Simulation summary

Fe5CoSi5 in C2/m | GGA-PBE | lattice constant a 9.709 Å | lattice constant b 7.434 Å | lattice constant c 7.432 Å | β of the conventional cell 110.1 °
rhombohedral Cl1 N1 Zn2 in R3m, -2% (0001) biaxial strain | PBE+D3(BJ) | lattice constant a 3.374 Å | lattice constant c 19.49 Å | density 4.672 g/cm³ | mean distance to the nearest neighbour 2.036 Å | shortest distance from Cl to its first shell of neighbours 2.419 Å | longest distance from Cl to its first shell of neighbours 2.419 Å
In2Ga3As5 in Imm2, -1.6% biaxial strain in the (001) plane | r²SCAN | lattice constant a 4.060 Å | lattice constant b 20.30 Å | lattice constant c 5.945 Å | density 5.513 g/cm³ | mean distance to the nearest neighbour 2.479 Å | shortest distance from Ga to its first shell of neighbours 2.443 Å
monoclinic ordered CuGa0.5Al0.5O2 in C2/m, -1.5% (001) biaxial strain | GGA-PBE | lattice constant a 11.43 Å | lattice constant b 2.901 Å | lattice constant c 5.161 Å | density 5.627 g/cm³ | mean distance to the nearest neighbour 1.880 Å | shortest distance from Ga to its first shell of neighbours 1.982 Å
cubic Cr3Si (chromium silicide) in Pm-3n | GGA-PBEsol | lattice constant a 4.464 Å | density 6.871 g/cm³ | mean distance to the nearest neighbour 2.298 Å [measured: a = 4.555 Å (A15), density = 6.54 g/cm³]
orthorhombic Al1 B3 N4 in Imm2, under 2 GPa pressure | r2SCAN+D3(BJ) | lattice constant a 2.622 Å | lattice constant b 12.78 Å | lattice constant c 4.677 Å | density 2.446 g/cm³ | mean distance to the nearest neighbour 1.490 Å | shortest distance from Al to its first shell of neighbours 1.648 Å
monoclinic TaNbO5 (tantalum niobium oxide) in Pm | GGA-PBEsol | lattice constant a 3.832 Å | lattice constant b 3.847 Å | lattice constant c 6.762 Å | density 6.129 g/cm³ | mean distance to the nearest neighbour 1.919 Å | β of the conventional cell 105.9 °
tetragonal CdSnS2 (cadmium tin sulfide) in P4mm | rev-vdW-DF2 | lattice constant a 5.031 Å | lattice constant c 3.865 Å | density 5.011 g/cm³ | mean distance to the nearest neighbour 2.645 Å
orthorhombic MgInAlO4 (magnesium indium aluminum oxide) in Imma, -1.5% (001) biaxial strain | r²SCAN | lattice constant a 5.832 Å | lattice constant b 6.035 Å | lattice constant c 8.722 Å | density 4.979 g/cm³ | mean distance to the nearest neighbour 1.969 Å | shortest distance from Al to its first shell of neighbours 1.922 Å
α-quartz-type FePO4, -1% (11-20) biaxial strain | GGA-PBEsol (remark: not the ground state) | lattice constant a 5.075 Å | lattice constant c 11.20 Å | density 2.986 g/cm³ | mean distance to the nearest neighbour 1.595 Å | shortest distance from P to its first shell of neighbours 1.542 Å | longest distance from P to its first shell of neighbours 1.545 Å [measured: unstrained FePO4 (low-quartz, P3121): a = 5.051, c = 11.27 Å; unstrained FePO4 (α, trigonal, P3121): density = 3.05 g/cm³ (298 K, average of several determinations, X-ray crystal structure)]
InGa3O6 in Cm, -2% uniaxial strain along [001] | GGA-PBE | lattice constant a 12.72 Å | lattice constant b 3.162 Å | lattice constant c 6.024 Å | density 5.920 g/cm³ | mean distance to the nearest neighbour 1.932 Å | shortest distance from In to its first shell of neighbours 2.016 Å
monoclinic PtPdF8 (platinum palladium fluoride) in C2 | GGA-PBE | lattice constant a 9.489 Å | lattice constant b 6.041 Å | lattice constant c 6.712 Å | density 5.517 g/cm³ | mean distance to the nearest neighbour 1.928 Å | β of the conventional cell 134.8 °
NbMo3Se8 in Pmm2, +3% uniaxial strain along [001] | r2SCAN+D3(BJ) | lattice constant a 3.323 Å | lattice constant b 12.79 Å | lattice constant c 5.968 Å | density 6.629 g/cm³ | mean distance to the nearest neighbour 2.541 Å | shortest distance from Nb to its first shell of neighbours 2.564 Å
Na2V2B2O7 in P-31c | PBE+U | lattice constant a 5.067 Å | lattice constant c 15.79 Å
orthorhombic ordered SrZr0.5Hf0.5O3 in Amm2, under 4 GPa pressure | GGA-PBE | lattice constant a 8.244 Å | lattice constant b 5.828 Å | lattice constant c 5.844 Å | density 6.399 g/cm³ | mean distance to the nearest neighbour 2.183 Å | shortest distance from O to its first shell of neighbours 2.038 Å
orthorhombic As3 In4 N1 in Pmm2, -2% (010) biaxial strain | DFT-LDA | lattice constant a 3.973 Å | lattice constant b 8.355 Å | lattice constant c 5.583 Å | density 6.255 g/cm³ | mean distance to the nearest neighbour 2.369 Å | shortest distance from As to its first shell of neighbours 2.552 Å